Calculated properties

Q: What does r²SCAN give for Al substituting for Co in Co2ZrSi2 [I4/mmm, No. 139] (on 1 of 10 sublattice sites)?
A: The DOS within ~0.4 eV of E_F is 0.505 states/eV per atom.

Task: estimate the DFT-LDA result for AgCu7 [Fmmm, No. 69].
Answer: DOS within ~0.4 eV of E_F 0.290 states/eV per atom

Q: What does HISS give for Mo2P3 [P-6m2, No. 187]?
A: The DOS within ~0.4 eV of E_F is 0.147 states/eV per atom.

Q: What does HSE give for MgSc2In [Pmmm, No. 47]?
A: The DOS within ~0.4 eV of E_F is 0.553 states/eV per atom.

Q: What does r²SCAN+SOC give for Mo substituting for W in Ta3W2 [I4/mmm, No. 139] (on 1 of 10 sublattice sites)?
A: The DOS within ~0.4 eV of E_F is 0.901 states/eV per atom.

Q: What does GGA-PBEsol give for vanadium substituting for Mo in MoCo4Pt [F-43m, No. 216] (on 1 of 4 sublattice sites) (remark: doubtful)?
A: The DOS within ~0.4 eV of E_F is 1.471 states/eV per atom, the DOS spin polarization near E_F is -47.06 %, the net spin magnetic moment per cell is 13.96 Bohr magnetons and the maximum local spin moment is 1.013 Bohr magnetons.

Task: estimate the GGA-PBEsol result for a neutral Sc-on-Cu antisite in Sc4Pd2CuIn [R-3m, No. 166] (32-atom simulation cell).
Answer: DOS within ~0.4 eV of E_F 0.925 states/eV per atom

Task: estimate the HISS result for Sr substituting for La (next to 8 La, 2 Ru and 2 Sn) in La4RuSn [C2/c, No. 15] (on 1 of 16 sublattice sites) (remark: doubtful: the cells may differ in a second way, such as a distortion that only some of them made, so their differences needn't come from the stated change).
Answer: DOS within ~0.4 eV of E_F 0.693 states/eV per atom

Task: estimate the HSE result for a neutral Ga vacancy defect (4-fold site) in SrPtNiGa2 [P4/nmm, No. 129] (30-atom simulation cell).
Answer: DOS within ~0.4 eV of E_F 0.392 states/eV per atom

Task: estimate the r²SCAN+SOC result for Be substituting for Cu in Sr2CuO3 (distrontium cuprate) [Immm, No. 71] (on 1 of 5 sublattice sites) (remark: doubtful: the average over energy may be far from the value at the Fermi level itself, and can even change the other way).
Answer: DOS within ~0.4 eV of E_F 0.127 states/eV per atom

Task: estimate the DFT-LDA result for V substituting for Ti in Y2TiInN [P4/mmm] (25% V).
Answer: DOS within ~0.4 eV of E_F 0.755 states/eV per atom, DOS spin polarization near E_F -0.30 %, net spin magnetic moment per cell 4.26 Bohr magnetons and maximum local spin moment 1.547 Bohr magnetons

Q: What does GFN1-xTB (tight binding) give for a neutral Mo-on-Se antisite (site 1 of 4) in WTiMo2Se8 [Imm2] (24-atom cell) (remark: doubtful: the cells may differ in a second way, such as a distortion that only some of them made, so their differences needn't come from the stated change)?
A: The DOS within ~0.4 eV of E_F is 0.536 states/eV per atom.